r²SCAN predicts that the (101) facet of thorium chromium germanide ThCr2Ge2 (I4/mmm) (terminated by a half-occupied layer of Th over Cr) has a local magnetic moment of the topmost Cr atoms of 3.34 Bohr magnetons. r²SCAN predicts that the (10-11) facet of MgZn2-type TiZn2 (terminated by a half-occupied layer of Zn over 2 Zn) has a local magnetic moment of the topmost Ti atoms of 1.17 Bohr magnetons. r²SCAN predicts that the (110) surface of MnAu2 (I4/mmm) (ending in MnAu2 over MnAu2) has a local magnetic moment of the topmost Mn atoms of 4.33 Bohr magnetons. r2SCAN+U+rVV10 gives the (101) facet of rubidium manganese chloride Rb2MnCl4 (I4/mmm) (terminated by a half-occupied layer of Cl over Rb) a local magnetic moment of the topmost Mn atoms of 4.40 Bohr magnetons.